{"compound": "free film of layered hexagonal (P63/mmc) ZnO", "system": "unpassivated, estimated from bulk and surface energies only", "method": "PBEsol on r2SCAN+rVV10 geometries", "remark": "the same calculation in r2SCAN+rVV10 missed its lab check; rough under about 2 nm", "thickness below which it is more stable than the wurtzite (P63mc) phase (at that phase's density) [nm]": 1.3}
{"compound": "bixbyite indium sesquioxide", "space_group": "#206", "system": "oxygen self-interstitial neighboring a titanium-on-indium substitution, charge +2, spin 1/2, on the In site with 6 O at a mean 2.19 Å, about C1 symmetry, nucleus: In with 6 O at 2.09 to 2.27 Å, 2.27 Å from the atom with the most spin", "method": "r2SCAN on HSE06 geometries", "quadrupole coupling eQVzz/h of ¹¹⁵In [MHz]": 238, "net spin on the atom (in its Voronoi cell) [electrons]": -0.003}
{"compound": "MoN (molybdenum mononitride)", "space_group": "#62", "system": "Cl_i migration, ground state Cl on a N site with the N kicked out, highest saddle point for migration along [010], Cl coordinated by 4 Mo and 4 N, host Mo displaced from lattice sites", "method": "r²SCAN", "Bader charge of Cl [e]": -0.58, "Bader volume of Cl [Å³]": 12.6}
{"compound": "TaC (tantalum monocarbide)", "space_group": "#225", "system": "rhodium diffusing by the vacancy mechanism, substitutional on the Ta site, paired with V_Ta", "method": "optB86b-vdW on r2SCAN geometries", "remark": "not checked against measurements; activation energies built on it missed their lab check", "migration barrier (in all three dimensions) [eV]": 4.71, "top of the highest hop in which the guest moves (above the lowest guest-vacancy pair) [eV]": 2.23}
{"compound": "indium zinc oxide (amorphous, 1 In per 3 Zn)", "system": "O atom (bonded to 2 In and 2 Zn; to 3 In and 1 Zn without the defect; 2.17 Å from the defect) at an O vacancy with one H 3.4 Å away (charge -1; as H on metal; the missing O was bonded to 3 In and 1 Zn; the metals nearest to the vacant site are In at 1.7 Å, Zn at 2.0 Å, Zn at 2.2 Å, Zn at 2.7 Å and Zn at 3.0 Å)", "method": "LAK on r2SCAN geometries", "remark": "such values missed their lab check; a learned potential made the glass; it may ionize in a larger cell; metals trap two of the electrons, and in HSE06 such forms are almost never as stable as charge +1", "quadrupole coupling C_Q of ¹⁷O [MHz]": 3.77}
{"compound": "Nb_Al defect 2.1 Å beneath the Al/Co-terminated (110) surface of CoAl", "method": "rev-vdW-DF2", "remark": "this method missed its lab check on pure metals", "substitution energy (Nb taken from solid Nb, Al returned to solid Al) [eV]": 0.46, "segregation energy (from the like site 4.1 Å deep, negative if this site is favored) [eV]": -0.43}
{"compound": "clean Si0.5Ge0.5(001)-(2×1), coherently strained to the Si lattice constant (−2.0%)", "system": "reaction PH3(g) → PH2* + H* (dissociative adsorption; PH2 goes to the Si atom and H to the Ge atom) at the two atoms of one dimer (bare Si and bare Ge), in-plane supercell area 2.36 nm²", "method": "transition-state theory on rev-vdW-DF2//r2SCAN+rVV10", "remark": "r2SCAN+rVV10 missed its lab check on barriers; one random arrangement of the alloy", "log10 of the rate constant of crossing the barrier in s⁻¹ (from the adsorbed state, 800 °C)": 8.6, "log10 of the rate constant of crossing the barrier in s⁻¹ (from the adsorbed state, 1000 °C)": 9.2}
{"compound": "the gas-phase silylation IrCl3 + SiH2Cl2 → Ir(SiHCl2)Cl2 + HCl", "method": "ωB97M-V//ωB97X-D3(BJ)", "remark": "not checked against measurements; strong spin-orbit coupling is left out", "transition-state enthalpy at 298 K (relative to the separated reactants, triplet path, step 1 of 2) [kJ/mol]": -80.5}
{"compound": "wurtzite aluminum nitride", "system": "hydrogen interstitial neighboring a calcium-on-aluminum substitution, charge -1, spin 1/2, about Cs symmetry, nucleus: Al with 4 N at 1.82 to 1.91 Å, 3.91 Å from the atom with the most spin, mean of 2 alike", "method": "PBEsol on HSE06 geometries", "remark": "this charge is never the stable one; the isotropic part lacks core polarization", "isotropic ²⁷Al hyperfine coupling a [MHz]": 41.8, "axial ²⁷Al hyperfine coupling b (A∥ = a + 2b) [MHz]": 3.99}
{"compound": "cubic aluminum arsenide", "system": "silicon-on-aluminum substitution neighboring a silicon-on-aluminum substitution, lowest formation energy configuration for each q", "method": "r²SCAN", "remark": "not checked against measurements", "lowest principal value of the elastic dipole (positive if it expands the crystal) (charge 0) [eV]": -4.6, "middle principal value of the elastic dipole (positive if it expands the crystal) (charge 0) [eV]": -4.5, "highest principal value of the elastic dipole (positive if it expands the crystal) (charge 0) [eV]": 1.9}
{"compound": "a single Pt adatom at an A step (with a square microfacet) of Pd(111)", "method": "transition-state theory on r2SCAN+rVV10 with PBEsol's prefactor", "remark": "this method missed its lab check on barriers; the adatom is metastable, as it's lower once it enters or rearranges the surface; the slab's magnetism may be an artefact", "rate per path of hopping on the terrace (25 °C) [s⁻¹]": 4.4e+09, "rate per path of hopping on the terrace (100 °C) [s⁻¹]": 1.5e+10, "rate per path of hopping on the terrace (250 °C) [s⁻¹]": 5.8e+10}
{"compound": "ordered Hf0.5Zr0.5O2", "space_group": "#7", "system": "hydrogen interstitial neighboring a carbon-on-oxygen substitution, O position, neighbour shell 2 Hf + 2 Zr averaging 2.19 Å, spin moment 1 μB at q = -2, 0 μB at q = -3, metastable at q = -2", "method": "DD-r2SCAN", "remark": "one charge is never the lowest (negative U); the host also self-traps holes; such barriers missed their lab check, and real ones can be far lower", "Marcus capture barrier (hole capture at charge -3) [eV]": 1.44}